First-principles data

HfO2 (Pca21), C on O's site next to Ti on Hf's site, charge +1, spin 1/2, on the O site with 3 Hf at a mean 2.10 Å, about C1 symmetry, nucleus: Ti with 6 O at 1.92 to 2.20 Å and 1 C at 1.94 Å, part of the defect, 1.94 Å from the atom with the most spin / PBEsol on HSE06 geometries (remark: transition-metal guests' couplings missed their lab check; this charge is never the stable one; the electron may be partly the host's own; the orbital term is left out, and may be large) / axial component of the ⁴⁷Ti hyperfine tensor, (A∥ − a_iso)/2: -4.18 MHz
amorphous In2O3, O atom (bonded to 4 In; 3.63 Å from the defect) at an O vacancy holding two H (charge +2; as one H on metal and a hydroxyl; the missing O was bonded to 4 In; nearest metals In at 2.1 Å, In at 2.1 Å, In at 2.4 Å, In at 2.6 Å and In at 3.5 Å) / r²SCAN (remark: not checked against measurements; a learned potential made the glass; without the cell's charged background, about 0.2 eV higher per unit of positive charge; with the core hole its sign may differ) / initial-state chemical shift of the O 1s binding energy from its mean in the defect-free film: -0.04 eV / initial-state chemical shift of the O 1s XPS binding energy from the same atom's defect-free value: 0.01 eV
atomic I adsorbed on Al-terminated D023-ZrAl3(110) / RPBE//rev-vdW-DF2 (remark: the same calculation in rev-vdW-DF2 missed its lab check) / adsorption energy ΔE_ads (exothermic negative): -2.69 eV / formation energy relative to HI(g) and H2(g): -1.65 eV
non-crystalline GeSe, reaction Ge-Se + CH3OH → Ge-OCH3 + H-Se of one molecule with one Ge-Se bond, at one 2.41 Å bond picked for a low transition state and for a low product, with the attacked Ge bonded to 1 Se and 3 Ge, and the leaving Se to 2 Ge at an angle of 113° to the bond / transition-state theory on r²SCAN+rVV10 (remark: not checked against measurements; a learned potential made the glass; the attacked bond doesn't fully break; no tunnelling or back reaction) / log10 of the pre-exponential factor in s⁻¹ at 25 °C, including the zero-point contribution: 15.0 / log10 of the rate constant in s⁻¹ from the pre-reaction complex at 400 °C: 1.4 / log10 of the reaction rate per bond in s⁻¹ at 400 °C, in equilibrium with the gas at 1 bar: -1.3 / log10 of the pre-exponential factor in s⁻¹ at 400 °C, including the zero-point contribution: 13.6 / log10 of the rate constant in s⁻¹ from the pre-reaction complex at 900 °C: 6.2 / log10 of the reaction rate per bond in s⁻¹ at 900 °C, in equilibrium with the gas at 1 bar: 1.5
adsorbate-free Pt(111), surface Pt atom (bonded to 9 Pt, and to Ti of the adsorbate; 0.2 Å above the adsorbate-free surface's top heavy atom) beside the adsorbed product of the step Ti(NMe2)4 → Ti(NMe2)3* + NMe2*, at a coverage of 0.94/nm² / r²SCAN on r²SCAN+rVV10 geometries (remark: the program warned about the relaxation's electronic state; the product may have lower forms) / Bader effective charge of platinum in the ground state: -0.33 e / final-state Bader charge of Pt, including the core-hole charge: -0.23 e
cubic aluminum phosphide (F-43m), O_P at the (111) intrinsic stacking fault, defect charge of +1 / HSE06 on r²SCAN geometries (VASP) (remark: not checked against measurements; uncertain by about 0.005 eV from the potential step across the fault) / dopant segregation energy at the site closest to the fault plane, taken from the side of the polar fault with the lower dopant energy, negative values meaning segregation is favored: 0.002 eV / dopant segregation energy at the most favorable site near the fault, taken from the side of the polar fault with the lower dopant energy, negative values meaning segregation is favored: -0.041 eV
B1 magnesium oxide, Ti–B defect pair (Ti_Mg–B_Mg), ground-state configuration in each charge state / r²SCAN (remark: the supercell may bias an open shell's anisotropy; not checked against measurements) / algebraically smallest eigenvalue of P_ij, the elastic dipole tensor, in the +2 charge state with E_F at the valence-band edge (positive if the crystal expands): 3.2 eV / second-largest principal value of the elastic dipole tensor P_ij at q = +2 with the Fermi level at the valence band edge (positive sign for expansion): 4.4 eV / largest principal value of the elastic dipole tensor in charge state +2 with the Fermi level at the VBM (positive for lattice expansion): 10.3 eV
aqueous conversion of [Mn(H3SiO4)2(H2O)4] (octahedral, sextet, ligand bound by 2 O, protonated at O ×6) to [Mn(H3SiO4)2(H2O)2] (tetrahedral, sextet, ligand bound by 2 O, protonated at O ×6), balanced by liquid water; ligand, in any protonation state: silicate / r²SCAN-D4/SMD//B3LYP-D4 with no outer waters (remark: not checked against measurements) / standard Gibbs free energy change at 25 °C: 15.0 kJ/mol
intermediate of the gas-phase ligand exchange Ru(CH3)Cp(CO)2 + Al(CH3)3 → Ru(CH3)2(CO)2 + Al(CH3)2Cp, singlet spin state, old bonds retained alongside the new / PBE0-D3(BJ)//ωB97X-D3(BJ) (remark: not checked against measurements) / relative enthalpy ΔH at 298 K (isolated reactants taken as zero): 34.4 kJ/mol
Rh(CH2CHCH2)2* dissociation to Rh(CH2CHCH2)(CH2CHCH)* + H* at the (100) surface of rhodium / RPBE//rev-vdW-DF2 (remark: this method puts whole depositions too far uphill) / ΔE of reaction with adsorbates at infinite separation: -0.09 eV
gas-phase dissociative ionization e⁻ + CrCp(CO)(NO) → CrCp(CO) + NO⁺ + 2 e⁻ / B2GP-PLYP-D3(BJ)//ωB97X-D3(BJ) (remark: not checked against measurements) / thermodynamic threshold energy at 0 K: 10.77 eV
cubic boron nitride (F-43m), H–O defect pair (H_i–O_N), charge +1, spin 1/2, about C3v symmetry, nucleus: B with 4 N at 1.55 to 1.59 Å, 2.68 Å from the atom with the most spin, mean of 6 alike / HSE06 (remark: this charge is never the stable one) / ¹¹B quadrupolar coupling constant C_Q: -0.28 MHz / η: 0.78 / ∫(ρ↑ − ρ↓) dV over the atom's Voronoi cell: 0.003 electrons / integrated s spin density inside the atomic PAW sphere: 0.001 electrons / spin-up minus spin-down p occupation in the atom's PAW sphere: 0.001 electrons